Calculated properties

r2SCAN+rVV10 run on TMIn precursor adsorbed on a bare (10-10)-oriented AlN substrate, coverage 1.08 per nm², reacted: split into InCH3 (on N) and 2 × CH3 (on Al), 2 In-C bonds opened (remark: not checked against measurements; other products may be lower) finished: reactive chemisorption energy, gas-phase reference (negative = exothermic) = -3.02 eV